r²SCAN gives orthorhombic O4PdRu (space group #65) a net magnetization of 0.00 μB/atom.
r²SCAN gives the (001) surface plane of tetragonal Fe2GaIr4Li (space group #123) a specific surface energy of 2.07 J m⁻².
r²SCAN+rVV10 predicts that the (0001) surface plane of rhombohedral Al2AsSi2Y2 (space group #166) has an electron work function of 4.09 eV.
r²SCAN gives monoclinic Be2MgO10Si2Y2 (space group #14) a formation energy of -3.27 eV atom⁻¹.
r²SCANh predicts that Ga2TiO5 (space group Cmcm) has a net magnetization of 0.00 μB/atom.
r²SCAN+rVV10 predicts that Bi2MgO4 (space group P42/mbc) has a net magnetization of 0.00 μB/atom.
r²SCAN+rVV10 predicts that the (112) surface plane of monoclinic F8S (space group #15) has a specific surface energy of 0.09 J m⁻².
r²SCAN predicts that trigonal B12FHfN2Sc8 (space group #164) has a mean atomic volume of 10.5 A^3/atom.